rhombohedral ScInSb2S6 (R3m), biaxially strained by -3% in the (0001) plane | r2SCAN+rVV10 | theoretical band gap: 0.4 eV
HfCo2ZnGe2 (P-3m1) | TPSS (remark: doubtful: it includes the strain energy of another functional's geometry) | energy of formation: -0.4 eV/atom
LaTi2Ir2 (I4/mmm) | MS2 | theoretical band gap: 0.0 eV
cubic MgIr2In (Fm-3m) | HSE06 (remark: doubtful: it includes the strain energy of another functional's geometry) | energy of formation: -0.4 eV/atom
Cs2LaBiS4 (P2/m) | TPSSh | theoretical smallest direct gap: 2.878 eV
monoclinic Ba3SrAg4Te6 (Cm) | PBEsol | hole mass (harmonic mean over directions): 0.306 m_e | shear modulus (Hill average): 18.16 GPa | Young's modulus (Hill average): 47.12 GPa | Poisson's ratio (Hill average): 0.297 | longitudinal speed of sound in a polycrystal: 3.127 km/s
orthorhombic TiSi3O8 (Pmmm) | PBEsol | shear modulus (Hill average): 169.4 GPa | Young's modulus (Hill average): 419.7 GPa | Poisson's ratio (Hill average): 0.239 | longitudinal speed of sound in a polycrystal: 10.82 km/s | transverse speed of sound in a polycrystal: 6.336 km/s
Y2PtGa (Amm2) | PET-OMat-S (machine-learned potential) | highest zone-centre vibration of the computed cell: 188.6 cm⁻¹